* bixbyite diindium trioxide, substitutional lithium impurity at the indium site (LiIn), charge -1, spin 1/2, on the In site with 6 O at a mean 2.19 Å, about C1 symmetry, nucleus: In with 6 O at 2.09 to 2.28 Å, 2.28 Å from the atom with the most spin: r2SCAN on HSE06 geometries (remark: this charge is never the stable one) NQCC of ¹¹⁵In 166 MHz, site spin magnetisation (Voronoi-cell integration) -0.005 electrons
* monoclinic InGaZnO₄ (indium gallium zinc oxide) in P2/m, substitutional sulfur impurity at the oxygen site (SO), Ga and Zn ordered in rows, charge +3, spin 1/2, on the O site with 3 In and 1 Zn at a mean 2.12 Å, about C1 symmetry, nucleus: In with 6 O at 2.14 to 2.23 Å, 4.22 Å from the atom with the most spin: DD-PBE0 on HSE06 geometries (remark: this charge is never the stable one) NQCC of ¹¹⁵In 181 MHz, site spin magnetisation (Voronoi-cell integration) 0.007 electrons